At the rev-vdW-DF2 level, an ordered monolayer of the sulfonic acid C4H10O3S (R-SO3H → RSO3* + ½ H2, R = butyl) on Au(111) (clean surface) (4.58 molecules per nm², 1 per cell) (remark: without the herringbone reconstruction) shows a gauche defect count of the molecular tails of 0 per cell, a mean molecule–substrate bond count of 3 per molecule and an avg. bond length, adsorbate O to substrate Au of 2.37 angstrom.
According to optB88-vdW//rev-vdW-DF2, CH$_3$CH$_2$I* → CH$_3$CHI* + H* on Rh(111) precovered with 9.9 CO/nm² (1.01 nm² cell) (remark: not checked against measurements; the layer rearranges into a higher form than its reference, and a lower one may exist; an adsorbed state may be short-lived) has a reaction energy for separately adsorbed reactants and products of 0.98 eV.
According to HSE06 on r2SCAN geometries, an O atom (bonded to 2 In and 1 Ga; 2.65 Å from the defect) at an O vacancy holding one H (charge -1; as H on metal; the missing O was bonded to 1 In and 3 Ga; nearest metals Ga at 1.4 Å, Ga at 2.0 Å, Ga at 2.3 Å, In at 3.1 Å and Ga at 3.3 Å) in amorphous indium-gallium oxide (1:2 In:Ga) (remark: such values missed their lab check; a learned potential made the glass; metals trap two of the electrons, and in HSE06 such forms are almost never as stable as charge +1) has a ¹⁷O quadrupolar coupling constant C_Q of -4.14 MHz.
According to a mean-field microkinetic model on RPBE//rev-vdW-DF2 (worse than guessing on published processes), thermal atomic layer deposition of RuAl from RuH$_2$(PF$_3$)$_4$ followed by Al(CH$_3$)$_3$ on the Al-terminated RuAl(100) surface (doses: 10 Pa for 2 s then 100 Pa for 10 s, with 5 s purges) (remark: this model missed its lab check; growth from the precursor alone may be false; no growth of RuAl; that may be false, as this functional puts deposition too far uphill) has a net number of Al atoms deposited per unit area per cycle at 300 °C of 0.059 atoms/nm².
At the PBEsol level, Mg at an interstitial site in zinc-blende InAs (space group F$\bar{4}$3m) (charge +2) shows a radial distance R of the 4 nearest As atoms from Mg of 2.66 angstrom and a radial distance R of the 6 nearest In atoms from Mg of 3.19 angstrom.
At the rev-vdW-DF2 on r2SCAN+rVV10 geometries level, one H atom on free-standing graphene with a single C vacancy whose 3 rim atoms are replaced by N (remark: barely checked against measurements) shows an E$_b$ (most stable site, vs. free atom, positive when bound) of 4.85 eV, an energy relative to ½ H$_2$, at its deepest site of -2.43 eV and an energy relative to an adatom on the pristine sheet, at its deepest site of -3.91 eV.
According to PBE0-D3(BJ)//ωB97X-D3(BJ), the reactant complex of the gas-phase insertion Mo((CH3)3CN)2Cl2 + SiF2 → Mo((CH3)3CN)2(SiClF2)Cl (singlet) (remark: not checked against measurements) has a ΔH(298 K) relative to separated reactants of -28.9 kJ/mol.
According to rev-vdW-DF2 on r2SCAN+rVV10 geometries, one V atom on free-standing monolayer 1H-MoS2 with three empty S columns about one ring (remark: not checked against measurements; leaving the opening costs more) has a cross-layer diffusion barrier starting at the landing site of 1.56 eV.
At the optB88-vdW//rev-vdW-DF2 level, the reaction 3 Pt(s) + Al(CH3)3(g) → Pt3Al(s) + 3/4 C(s) + 9/4 CH4(g) (remark: this method missed its lab check, putting depositions too far uphill) shows a ΔE$_{rxn}$ (electronic) of -3.91 eV, a ΔG at 200 °C with each gas at 1 bar of -4.24 eV, a ΔG at 300 °C with each gas at 1 bar of -4.31 eV and a ΔG at 400 °C with each gas at 1 bar of -4.37 eV.
At the optB88-vdW//rev-vdW-DF2 level, the reaction Mo(acac)3(g) + 3/4 (CH3)3CNH2(g) → Mo(s) + 3/4 CH3C(CH2)CH3(g) + 3/4 CH3CN(g) + 21/4 C2H4(g) + 3 CO2(g) (acac: acetylacetonate) (remark: this method missed its lab check, putting depositions too far uphill) shows a ΔE$_{rxn}$ (electronic) of 5.90 eV, a ΔG at 200 °C with each gas at 1 bar of -0.67 eV, a ΔG at 300 °C with each gas at 1 bar of -1.91 eV and a ΔG at 400 °C with each gas at 1 bar of -3.13 eV.
At the optB88-vdW//rev-vdW-DF2 level, the surface reaction AlH$_2$(CH$_3$)* → AlH(CH$_3$)* + H* over η2-CuAl(001) (Al/Cu termination, b < c < a setting) (remark: the same calculation in rev-vdW-DF2 missed its lab check) shows a forward activation barrier from the adsorbed reactant of 0.66 eV and a TS energy vs. gas-phase reactant of -1.57 eV.
According to HSE06-D3(BJ)//r2SCAN+rVV10, the etch step (*Si)(*SiH)2Si• + FNO(g) → (*Si)(*SiH)2SiF + NO(g) (the dangling bond taking F from FNO) on Si(110):H (1 H per top Si) (1.25 nm² cell) (remark: its k-points omit Γ, so the gap may be too wide; other bonds change too) has a calculated transition-state bandgap of the thin slab with surface states of 2.07 eV.
According to harmonic transition-state theory on r2SCAN+rVV10//rev-vdW-DF2, CH$_2$CH(ads) → CH$_2$C(ads) + H(ads) on Al/Cu-terminated θ-CuAl$_2$(101) (remark: the same calculation in rev-vdW-DF2 missed its lab check on barriers; the surface itself rearranges) has a log10 of the forward rate constant in s⁻¹ at 200 °C of -3.6, a log10 of the forward rate constant in s⁻¹ at 300 °C of -0.7, a log10 of the forward rate constant in s⁻¹ at 400 °C of 1.4 and a log10 of the site-normalized backward rate constant in s⁻¹ at unit coverages, 300 °C of 3.5.
According to r2SCAN+rVV10, one Cl2 molecule in bond-switch-generated a-SiO$_2$ of normal density (at one cell's bottleneck, in a ring of 8 Si and 8 O atoms, centred 2.41 Å from the nearest atom of the undisturbed glass, closest contact Cl to O 2.65 Å) (remark: not checked against measurements; the glass is a bond-switching model) has a permeation energy barrier ΔE$_{perm}$ (top of the easiest pathway through the glass, with the free gas as zero) of 1.57 eV, a migration barrier from the lowest-energy site to the highest saddle point on the most favorable path through the glass of 1.83 eV and a ZPE correction to the activation energy of permeation of 0.05 eV.
According to rev-vdW-DF2, the dissociation of adsorbed CO$_2$ into adsorbed CO and O on O-precovered Ir(211) (9.1 O atoms per nm²) (1.09 nm² cell) (remark: not checked against measurements; the layer rearranges into a higher form than its reference, and a lower one may exist; the layer has a lower arrangement that the search missed; the search may have missed a lower arrangement of the layer) has a reaction energy for separately adsorbed reactants and products of 0.40 eV.
At the HISS level, Nb incorporated on the In sublattice in ZB InP (net spin 1 μB at charge +1 and 2 μB at charge 0) (remark: this method missed its lab check) shows a (+1/0) CTL above the VBM of 0.63 eV and a (+1/0) CTL below the CBM of 1.10 eV.